Simulation summary

formula & functional & volume [Å³/atom] \\
\hline
CuAu-type GaInAs$_{2}$ & PET-MAD-S 1.6 (machine-learned potential) & 25.6 \\